DFT results

When MgAgZn2 intermetallic in #119 is calculated with r2SCAN, the elastic constant C13 is 74.96 GPa, the elastic constant C33 is 80.27 GPa, the elastic constant C44 is 39.63 GPa, the Drude plasma energy ħω_p averaged over directions is 7.502 eV, the Drude ħω_p (ab-plane component) is 7.698 eV and the unscreened plasma frequency along c is 7.092 eV.

When In3GaSe3S in R3m is calculated with HSE06+D3(BJ), the elastic constant C13 is 15.66 GPa, the elastic constant C33 is 44.62 GPa, the elastic constant C44 is 13.14 GPa and the Poisson's ratio ν_H in the Hill approximation is 0.261.

When InSbS4 in I-4 is calculated with PBEsol, the elastic constant C13 is 16.38 GPa, the elastic constant C33 is 29.38 GPa, the elastic constant C44 is 14.09 GPa, the Poisson's ratio ν_H in the Hill approximation is 0.257, the polycrystalline longitudinal elastic wave velocity v_l is 2.525 km/s and the speed of sound (shear waves, polycrystal) is 1.444 km/s.

When ordered Sc0.8Ga0.2N in #87 is calculated with PBEsol, the elastic constant C13 is 121.5 GPa, the elastic constant C33 is 388.7 GPa, the elastic constant C44 is 161.2 GPa, the Poisson's ratio ν_H in the Hill approximation is 0.225, the polycrystalline longitudinal elastic wave velocity v_l is 9.060 km/s and the speed of sound (shear waves, polycrystal) is 5.395 km/s.

When CdPbSSe in #187 is calculated with LDA, the elastic constant C13 is 54.13 GPa, the elastic constant C33 is 134.5 GPa, the elastic constant C44 is 13.35 GPa, the Poisson's ratio ν_H in the Hill approximation is 0.381, the polycrystalline longitudinal elastic wave velocity v_l is 3.533 km/s and the speed of sound (shear waves, polycrystal) is 1.547 km/s.

We ran PBEsol on ordered In0.6Al0.4P in #119 and found that its elastic constant C13 is 58.43 GPa, its elastic constant C33 is 104.6 GPa, its elastic constant C44 is 48.16 GPa, its Poisson's ratio ν_H in the Hill approximation is 0.288, its Vickers hardness H_V from an empirical formula is 5.560 GPa and its polycrystalline longitudinal elastic wave velocity v_l is 5.595 km/s.

When ScTiIrGa intermetallic in #99 is calculated with PBEsol, the elastic constant C13 is 115.0 GPa, the elastic constant C33 is 164.4 GPa, the elastic constant C44 is 68.84 GPa, the Drude plasma energy ħω_p averaged over directions is 3.504 eV, the Drude ħω_p (ab-plane component) is 2.619 eV and the unscreened plasma frequency along c is 4.807 eV.

When TaPtAl intermetallic in #107 is calculated with PBEsol, the elastic constant C13 is 161.3 GPa, the elastic constant C33 is 301.5 GPa, the elastic constant C44 is 140.9 GPa, the Drude plasma energy ħω_p averaged over directions is 3.581 eV, the Drude ħω_p (ab-plane component) is 3.621 eV and the unscreened plasma frequency along c is 3.498 eV.

When calcium magnesium selenide (Ca2MgSe3) in #164 is calculated with PBEsol, the elastic constant C13 is 35.37 GPa, the elastic constant C33 is 97.72 GPa, the elastic constant C44 is 39.85 GPa, the Poisson's ratio ν_H in the Hill approximation is 0.240, the polycrystalline longitudinal elastic wave velocity v_l is 5.053 km/s and the speed of sound (shear waves, polycrystal) is 2.954 km/s.

We ran rev-vdW-DF2 on Mg2Ga2S3Te2 in #164 and found that its elastic constant C13 is 12.82 GPa, its elastic constant C33 is 51.38 GPa, its elastic constant C44 is 14.81 GPa and its Poisson's ratio ν_H in the Hill approximation is 0.248.

When MgYSn2 in P4/mmm is calculated with HISS, the elastic constant C13 is 43.69 GPa, the elastic constant C33 is 121.5 GPa, the elastic constant C44 is 24.19 GPa, the Poisson's ratio ν_H in the Hill approximation is 0.324, the polycrystalline longitudinal elastic wave velocity v_l is 3.965 km/s and the speed of sound (shear waves, polycrystal) is 2.021 km/s.

When hcp iron is calculated with LDA, the elastic constant C13 is 187.8 GPa, the elastic constant C33 is 707.0 GPa, the elastic constant C44 is 197.2 GPa, the Poisson's ratio ν_H in the Hill approximation is 0.248, the polycrystalline longitudinal elastic wave velocity v_l is 8.084 km/s and the speed of sound (shear waves, polycrystal) is 4.680 km/s. As measured, Fe (Im-3m) has a Poisson's ratio of 0.28 (welded). As measured, Fe (phase not stated) has a longitudinal speed of sound of 5950 m/s, or 5.95 km/s (polycrystal, 293 K, isotropic, unbounded solid) and a transverse speed of sound of 3240 m/s (Armco iron (commercially pure)).

When ordered Na0.5Li0.5SnCl3 in #146 is calculated with HSE06, the elastic constant C13 is 3.22 GPa, the elastic constant C33 is 11.38 GPa, the elastic constant C44 is 3.83 GPa, the Poisson's ratio ν_H in the Hill approximation is 0.282, the polycrystalline longitudinal elastic wave velocity v_l is 2.263 km/s and the speed of sound (shear waves, polycrystal) is 1.246 km/s.

When Ti2CuSn intermetallic in #123 is calculated with HSE12s, the elastic constant C13 is 108.4 GPa, the elastic constant C33 is 177.6 GPa, the elastic constant C44 is 97.38 GPa, the Poisson's ratio ν_H in the Hill approximation is 0.303, the polycrystalline longitudinal elastic wave velocity v_l is 5.242 km/s and the speed of sound (shear waves, polycrystal) is 2.786 km/s.

When ordered Mg0.375Cd0.125Zn0.5Se in #156 is calculated with PBEsol, the elastic constant C13 is 36.46 GPa, the elastic constant C33 is 97.94 GPa, the elastic constant C44 is 16.06 GPa, the Poisson's ratio ν_H in the Hill approximation is 0.340, the polycrystalline longitudinal elastic wave velocity v_l is 4.223 km/s and the speed of sound (shear waves, polycrystal) is 2.080 km/s.

We ran vdW-DF-cx on Sr2TeI2 in #164 and found that its elastic constant C13 is 11.44 GPa, its elastic constant C33 is 20.95 GPa, its elastic constant C44 is 8.87 GPa and its Poisson's ratio ν_H in the Hill approximation is 0.271.